| compound | symmetry | case | functional | remark | activation energy for diffusion with a frozen-in vacancy concentration [eV] |
|---|---|---|---|---|---|
| NiSi | Pnma | Bi migration by the vacancy mechanism, on Si's site, paired with a vacancy of Si, axes b < a < c | optB86b-vdW on r2SCAN geometries | the same calculation in r2SCAN missed its lab check | 0.80 |
| Ni2Al3 | P-3m1 | cobalt diffusion via vacancies, on Al's site, paired with a vacancy of Al | DFT-r2SCAN | this method missed its lab check; an upper bound | 1.02 |
| AuAl2 | Fm-3m | hafnium diffusion via vacancies, on Al's site, paired with a vacancy of Al | PBEsol on r2SCAN geometries | the same calculation in r2SCAN missed its lab check | 0.82 |
| TaN | P-62m | silver diffusion via vacancies, on Ta's site, paired with a vacancy of Ta | optB86b-vdW on r2SCAN geometries | the same calculation in r2SCAN missed its lab check; may not be converged with the cell's size | 4.06 |
| Ti2CN | I41/amd | diffusion of titanium-site lanthanum via titanium vacancies, an ordered alloy | PBEsol on r2SCAN geometries | the same calculation in r2SCAN missed its lab check | 3.89 |
| Mo2C | Pbcn | chromium diffusion via vacancies, on Mo's site, paired with a vacancy of Mo, axes a < c < b | optB86b-vdW on r2SCAN geometries | the same calculation in r2SCAN missed its lab check | 2.50 |
| OsAl | Pm-3m | antimony diffusion via vacancies, on Os's site, paired with a vacancy of Os | DFT-r2SCAN | this method missed its lab check; an upper bound | 2.84 |
| TiTaN2 | I41/amd | Fe migration by the vacancy mechanism, an ordered alloy, on N's site, paired with a vacancy of N | PBEsol on r2SCAN geometries | the same calculation in r2SCAN missed its lab check | 1.64 |
| ZrC | Fm-3m | Sb migration by the vacancy mechanism, on Zr's site, paired with a vacancy of Zr | PBEsol on r2SCAN geometries | the same calculation in r2SCAN missed its lab check; a lower path may be missing | 2.70 |
| TiSi2 | Cmcm | cobalt diffusion via vacancies, on Si's site, paired with a vacancy of Si, axes a < c < b | optB86b-vdW on r2SCAN geometries | the same calculation in r2SCAN missed its lab check | 1.33 |
| NbN | P-6m2 | bismuth diffusion via vacancies, on N's site, paired with a vacancy of N | optB86b-vdW on r2SCAN geometries | the same calculation in r2SCAN missed its lab check; an upper bound | 3.29 |
| Pd2Si | P-62m | nickel diffusion via vacancies, on Pd's site, paired with a vacancy of Pd | PBEsol on r2SCAN geometries | the same calculation in r2SCAN missed its lab check | 1.32 |